Computed values

Q: What does r²SCAN give for low-density a-InGaZnO$_4$ (5.53 g/cm³) with interstitial F (charge -1, as a fluoride ion, with F bonded to Zn at 2.13 Å, In at 2.16 Å, In at 2.38 Å) (remark: a learned potential made the glass)?
A: The largest harmonic vibrational wavenumber with only the defect atoms free to move is 376 cm-1 and the Bader charge on that F atom is -0.80 e.